{"formula": "amorphous gallium zinc oxide with an atomic Ga:Zn ratio of 1:1", "case": "Ga atom (bonded to 5 O; to 4 O without the defect; 3.77 Å from the defect) at an O vacancy (charge 0; the missing O was bonded to 2 Ga and 1 Zn; nearest metals Ga at 1.5 Å, Ga at 1.6 Å, Zn at 2.3 Å, Zn at 3.3 Å and Ga at 3.6 Å)", "xc": "r2SCAN meta-GGA", "remark": "not checked against measurements; a learned potential made the glass; with the core hole its sign may differ", "Ga 1s BE shift (initial state only) vs. mean Ga BE of the defect-free film [eV]": -0.12, "initial-state chemical shift of the Ga 1s XPS binding energy from the same atom's defect-free value [eV]": -0.04}
{"formula": "OH⁻ cleavage TS of the Al-N bond of the AlN cluster model Al(OH)F(H2O)-NHAl(OH)2(H2O) in aqueous solution", "case": "3 further explicit waters, etchant at 1 mol/L, hydrolysis; at this point: Al-N breaks", "xc": "ωB97M-V/SMD//B3LYP-D4", "bond order (Wiberg) of the Al–N linkage to the departing fragment": 0.12, "q_IAO(central Al) [e]": 1.51, "partial charge on the leaving nitrogen from intrinsic atomic orbital analysis [e]": -1.08}
{"formula": "hydroxylated (001) face of anatase-phase TiO2 bearing 4.7 terminal OH groups per square nanometer", "case": "C atom (in C7H11NTi; bonded to H, 2 C and Ti; one of 5 alike) of the adsorbed product of the step O-H* + O-Ti(C5H5)(NMe2)2* → (O)2Ti(C5H5)(NMe2)* + HNMe2 (earlier: TiCp(NMe2)3 binds at O-H and loses NMe2 as HNMe2), coverage 0.78 per nm²", "xc": "PBEsol ΔSCF on r²SCAN+rVV10 geometries", "remark": "not checked against measurements; the real surface's full reconstruction is left out; the product may have lower forms", "core-level C 1s binding-energy shift (relative to C bonded to H, 2 C and Ti in gaseous TiCp(NMe2)3) [eV]": 0.02}
{"formula": "Sb-doped 2H-MoSe2 (P63/mmc) with 2.08% of Se sites substituted (6.7×10²⁰ cm⁻³)", "case": "bulk layered crystal, periodic array of neutral dopants, at the undoped r2SCAN+rVV10 lattice, no spin-orbit coupling", "xc": "HSE06 on r²SCAN+rVV10 geometries", "remark": "this method missed its lab check", "calculated bandgap shift upon doping, measured between the host-like band edges [eV]": -0.089}
{"formula": "V_O + 2H defect close to the GeO2/Ge(001) interface", "case": "0.4 Å into the amorphous GeO2 from interface 1", "xc": "TASK", "remark": "one site in one model; a metastable level in HSE06; the same calculation in HSE06 missed its lab check", "defect level (+2/+1) above E_V of germanium [eV]": 0.30}
{"formula": "rhombohedral BaTiO3", "case": "Br_O center, with the pure elements as reservoirs", "xc": "r²SCAN with HSE06 band edges", "remark": "not checked against measurements", "formation energy (E_F = E_g/2) [eV]": 4.04, "q minimizing the formation energy E_f(q) at E_F = E_g/2 above the VBM [e]": 1}
{"formula": "clean Rh(111)", "case": "ordered monolayer of the thiol C6H5F9S (R-SH → RS* + ½ H2, R = 1H,1H,2H,2H-perfluorohexyl), 2.3 molecules per nm², 1 per cell", "xc": "optB88-vdW on rev-vdW-DF2 geometries", "remark": "not checked against measurements", "energy of reaction per attached molecule starting from the unfunctionalised substrate and the gas (negative if downhill) [eV]": -2.48}
{"formula": "SiO2 over Si3N4", "case": "added Cl atom (bonded to 2 Si at 2.13 to 2.19 Å with an angle of 102°; 1.9 Å into the amorphous SiO2 from the interface) at an N vacancy with added Cl (charge 0; 1.9 Å into the amorphous SiO2 from the interface) in a stack", "xc": "PBEsol ΔSCF on HSE06 geometries", "remark": "atoms' shifts narrowly missed their lab check; one small model of the interface; atoms move off their sites", "Cl 2p3/2 core-electron binding energy (CEBE) relative to E_v of amorphous Si3N4, after one-point calibration to experiment [eV]": 200.73}
{"formula": "N on O's site near the interface of amorphous HfO2 on amorphous InGaZn4O7", "case": "6.5 Å into the amorphous InGaZn4O7 from interface 2, at a site bonded to 1 Ga + 1 In + 2 Zn", "xc": "HSE06 hybrid DFT", "remark": "one site in one model", "spin-only total magnetic moment of the supercell, charge state +2 [μB]": 1, "d(N–O), shortest bond of the N atom, q = +2 [Å]": 1.312, "q_IAO(N), charge state +2 [e]": -0.31, "Hirshfeld spin population of the most spin-polarized atom, N, charge state +2 [μB]": 0.59}
{"formula": "parallel bilayer of boron phosphide in Ab Bc stacking", "case": "sites lettered from the bottom, anions in capitals", "xc": "rev-vdW-DF2 with spin-orbit coupling", "remark": "not checked against measurements", "calculated energy band gap [eV]": 0.78}
{"formula": "O vacancy holding one H in amorphous In-Ta oxide (In:Ta = 5:1)", "case": "charge +1, with H bonded to In at 1.87 Å, Ta at 1.94 Å, and 2.31 Å from the nearest O", "xc": "r2SCAN meta-GGA", "remark": "a learned potential made the glass; this method's wavenumbers just missed their lab check", "ω_max of H (harmonic) [1/cm]": 1699, "net atomic charge of H from Bader analysis [e]": -0.51}
{"formula": "monoclinic HfO2", "sg": "P2_1/c, no. 14", "case": "La_Hf-Y_Hf associate, charge -1, spin 1/2, about C1 symmetry, nucleus: La with 7 O at 2.24 to 2.44 Å, part of the defect, 2.3 Å from the atom with the most spin", "xc": "PBEsol on HSE06 geometries", "remark": "this charge is never the stable one", "atomic spin population (Voronoi partitioning) [electrons]": 0.037}
{"formula": "Nb6 cluster on Cu(100)", "case": "lowest flat-lying form", "xc": "r²SCAN+rVV10", "shortest Nb-Nb distance in the cluster [Å]": 2.32, "closest contact with a surface Cu atom [Å]": 2.57, "Bader net charge on the supported cluster (positive = electron-deficient) [e]": 1.94, "m_s of the cluster (Hirshfeld, net) [μB]": 0.0, "E_adh (vs. isolated cluster at its as-adsorbed geometry, positive if bound) [eV]": 14.90}
{"formula": "reaction NH* + O* → OH* + N* on Si-terminated CoSi2(111) precovered with 5.4 SiCl per nm²", "case": "1.12 nm² cell", "xc": "harmonic transition-state theory on r²SCAN+rVV10//rev-vdW-DF2", "remark": "the same calculation in rev-vdW-DF2 missed its lab check on clean surfaces' barriers; a lower minimum lies just before the saddle; only an estimate, as no saddle converged", "log10 of the forward rate coefficient in s⁻¹ per surface site at 200 °C, for unit coverages of the reactants": 4.9, "log10 of the forward rate coefficient in s⁻¹ per surface site at 300 °C, for unit coverages of the reactants": 6.6, "log10 of the forward rate coefficient in s⁻¹ per surface site at 400 °C, for unit coverages of the reactants": 7.7}
{"formula": "8-formula-unit CaTiO3 perovskite supercell with 4 La substituted for Ca and 4 Sc for Ti", "case": "one quasi-random cell, stress-free, space group P1, pseudocubic axes a ≤ b ≤ c", "xc": "PBEsol on r²SCAN+rVV10 geometries", "remark": "not checked against measurements", "site-averaged aa component of the Ti Born effective charge tensor [e]": 6.07, "site-averaged b-axis Born effective charge of titanium [e]": 5.89, "avg. Ti Born effective charge (BEC, cc component) [e]": 5.99, "site-averaged aa component of the Sc Born effective charge tensor [e]": 4.31, "site-averaged b-axis Born effective charge of scandium [e]": 4.33, "avg. Sc Born effective charge (BEC, cc component) [e]": 4.49}
{"formula": "the gas-phase addition Ta((CH3)3CN)(N(CH3)2)3 + SiH2Cl2 → Ta(SiH2ClNC(CH3)3)(N(CH3)2)3Cl", "xc": "PBE0-D3(BJ)//ωB97X-D3(BJ)", "remark": "not checked against measurements", "relative enthalpy ΔH of the singlet TS in step 2 of 2 at 298 K (separated reactants as zero) [kJ mol⁻¹]": -8.2}
{"formula": "clean W(110)", "case": "band of the antisymmetric N-C stretch of CH3 bonded to N (mixed with the rock of CH3 bonded to N; the lower in wavenumber of 2 such; one mode per cell) at the reacting site after the step SiMe3(NMe2) → SiMe3* + NMe2*, 1.1 nm² cell", "xc": "r²SCAN+rVV10", "remark": "such values missed their lab check in r2SCAN+rVV10; the product may have lower forms", "vibrational frequency in the harmonic approximation [1/cm]": 1015, "harmonic vibrational frequency upon H-to-D isotopic substitution [1/cm]": 794}
{"formula": "O vacancy with 2 La in place of 2 Hf beside it near the interface of amorphous HfO2 on monolayer MoS2", "case": "1.1 Å into the amorphous HfO2 from interface 1", "xc": "r²SCAN+rVV10", "remark": "one site in one model; one charge is only metastable; the defect moves or rebonds away from this site; a nearby site is lower; a lower state of another sort isn't counted; includes a wider rearrangement of the stack; involves a charge at which the stack's own anions bond to each other; the same calculation in HSE06 missed its lab check", "E_t − E_V (+2/+1, ML MoS2) [eV]": -0.05}
{"formula": "ZrC", "sg": "Fm-3m", "case": "K migration by the vacancy mechanism, on Zr's site, paired with a vacancy of Zr", "xc": "optB86b-vdW on r²SCAN geometries", "remark": "not checked against measurements", "vacancy–solute binding energy, positive for attraction [eV]": 4.10}
{"formula": "α-cristobalite SiO2(101) with 4.9 single silanols per nm²", "case": "O atom (in C5H5MgO3; bonded to C and O; accepting an H bond from O; one of 2 alike) of the adsorbed product of the step O-Mg(C5H5)* + O3 → O-Mg(C5H5O3)* (earlier: MgCp2 binds at O-H and loses Cp as CpH), coverage 0.61 per nm²", "xc": "r²SCAN ΔSCF on r²SCAN+rVV10 geometries", "remark": "not checked against measurements; the product may have lower forms; less sure, as electrons probably drifted into a level that the hole pulls down", "ΔBE(O 1s) vs. O bonded to O in O3(g) [eV]": -3.55, "final-state relaxation contribution to the O 1s chemical shift referenced to O bonded to O in the free O3 molecule [eV]": -2.10}
{"formula": "vacuum-separated Hf0.5Zr0.5O2 (100) slab containing 6 cation planes and constructed from the antipolar orthorhombic structure (space group Pbca)", "case": "indexed on a 10.0 × 5.2 × 5.1 Å cell, Hf and Zr in alternate planes, with 1 × (O replaced by 2 F) on each face per 27 Å² cell", "xc": "PBEsol on r²SCAN+rVV10 geometries", "remark": "not checked against measurements; the bare film is only metastable", "oxygen-to-fluorine substitution energy of the bare film per O replaced by 2 F (reactant HF, byproduct H2O, negative if favorable) [eV]": -2.374}
{"formula": "non-crystalline In–Ga–Zn oxide with [In]:[Ga]:[Zn] = 1:3:6", "case": "O atom (bonded to 2 Ga and 2 Zn at 1.89 to 2.18 Å), defect-free, quenched sample 6", "xc": "r2SCAN meta-GGA", "remark": "such values missed their lab check; a learned potential made the glass", "¹⁷O NMR quadrupolar coupling parameter C_Q [MHz]": -1.68, "asymmetry η_Q of the quadrupole coupling tensor": 0.47}
{"formula": "Pca2₁ Hf0.5Zr0.5O2 with 12.5% Tm on cation sites, compensated by vacancies on 3.12% of O sites", "case": "stress-free, one quasi-random Hf14Zr14Tm4O62 cell, uniform polarization reversal through the tetragonal structure", "xc": "HSE06 on r²SCAN+rVV10 geometries", "remark": "not checked against measurements; the reversed state isn't stable", "energy barrier to attain the tetragonal phase [meV per formula unit]": 21.6}
{"formula": "(OH + H)/AlN(10-10) (1 OH per top Al site, 1 H per top N site)", "case": "etch step *Al + *OH + HI(g) → *Al-I + H2O(g) (HI turning OH into H2O), 0.93 nm² cell", "xc": "r²SCAN+rVV10", "remark": "not checked against measurements; the surface is metastable, as it has a lower form", "E_rxn (non-interacting products minus non-interacting reactants) [eV]": -0.01, "E(separated products) − E(separated reactants) at the best site found [eV]": -0.01}